Simulation summary

| Crystal | Space group | System | Functional | Remark | Lowest ω_opt(Γ) (< 0 if imaginary) [1/cm] |
|---|---|---|---|---|---|
| PtO2 | - | sheet | MACE-MPA-0+D3(BJ) (machine-learned potential) | - | 470.8 |
| SnGeSi4 | P3m1 | -0.75% uniaxial strain along [1-100] | LDA | - | 62.25 |
| hexagonal BN | P6̄m2 | - | rev-vdW-DF2 | - | 48.80 |
| SiO2 | P6422 | - | non-SCC DFTB (tight binding) | - | -50.40 |
| trigonal TiMoC | P3m1 | - | SevenNet-0 (machine-learned potential) | - | 210.2 |
| monoclinic ordered Al₁.₅Ga₀.₅O₃ | Cm | under biaxial strain of -1.5% in the (010) plane | PET-MAD-S 1.6 (machine-learned potential) | - | 161.3 |
| cubic Sc₃AlSi | Pm3̄m | - | PET-OMat-S (machine-learned potential) | - | 57.93 |
| C15 ZrV₂ | - | +2.4% biaxial (001) strain at constant perpendicular cell length | PBEsol | - | 60.17 |
| trigonal GeSi₂ | P3̄m1 | +2.4% uniaxial deformation along [11̄00] | GFN1-xTB (tight binding) | - | 60.60 |
| cubic Fe₃In | Pm3̄m | - | PBEsol | - | 142.3 |
| hexagonal CsMgCl₃ | P6₃/mmc | under biaxial strain of -1.5% in the (0001) plane | PET-OMAD-S (machine-learned potential) | - | 32.51 |
| ScTaO4 | P-4m2 | - | SevenNet-l3i5 (machine-learned potential) | - | -148.2 |
| GaAs | - | -3% uniaxial deformation along [001] | GFN1-xTB (tight binding) | - | 215.9 |
| monoclinic Hf₂ZrTi₃N₆ | Cm | - | MACE-MPA-0 (machine-learned potential) | - | 99.11 |
| tetragonal Co₂AgAl₂ | I4/mmm | - | SevenNet-l3i5 (machine-learned potential) | doubtful: it relaxed to a cell whose proportions differ from the given one's by over 8% | 72.59 |
| trigonal Te | P3221 | +1.6% uniaxial strain along [1-100] | PBEsol+D3 | - | 80.31 |
| orthorhombic ordered Mg₀.₅Zn₀.₅Se | Cmmm | - | SevenNet-l3i5 (machine-learned potential) | - | 24.70 |
| Cu2NI | I-4m2 | - | PET-MAD-S 1.6 (machine-learned potential) | - | 27.22 |
| YSc3AlN5 | I4mm | - | MACE-MPA-0 (machine-learned potential) | - | -258.2 |
| HgZnSe2 | P2 | - | MACE-MPA-0 (machine-learned potential) | - | 15.67 |
| HfSi7C8 | P3m1 | - | PET-OMAD-S (machine-learned potential) | - | -88.52 |
| Ga2Al2BP5 | R3m | - | PET-OMat-S+D3(BJ) (machine-learned potential) | - | 61.26 |
| tetragonal ordered Sn₀.₅Ge₀.₂₅Si₀.₂₅ | P4̄m2 | under biaxial strain of +1% in the (001) plane | PBEsol | - | 56.04 |
| orthorhombic Ca₂GaPb | Amm2 | - | PET-OMAD-S (machine-learned potential) | - | 72.32 |
| cubic NiSi₂ | Fm3̄m | - | PBE | - | 301.2 |
| tetragonal CaC₂ | I4/mmm | - | PET-OMAD-S (machine-learned potential) | - | 222.9 |
| BiSbI₆ | - | atomically thin sheet | PBEsol | - | 26.38 |
| anti-Ruddlesden-Popper Ca4Sb2O | I4/mmm | -3% biaxial strain in the (001) plane | PET-OMat-S (machine-learned potential) | - | -54.84 |
| Zr2HfCN2 | I4/mmm | - | PET-OMat-S (machine-learned potential) | - | 151.8 |
| Hf2ZrCN2 | Imm2 | - | PET-OMAD-S (machine-learned potential) | - | 134.9 |
| Bi2Te2Se | R-3m | -4.5% biaxial strain in the (0001) plane, other dimensions held | GFN1-xTB (tight binding) | - | 54.43 |
| L12 Cu3Au | Pm-3m | - | PBE | - | 113.5 |